{"formula": "BaHOI", "sg": "P63mc", "xc": "DFT (r2SCAN)", "Debye temperature from elastic constants [K]": 160.6}